DFT results

A (001) film of YIr4Ga6 (about 9 Å thick (on the ordered crystal's own axes), with Al for the outermost Ga) was studied in mBEEF, where its work function equals 4.7 eV.
CSnY3 [Pm-3m, no. 221] was studied in r2SCAN meta-GGA, where its density of states within about 0.4 eV of the Fermi level equals 0.416 states/eV per atom.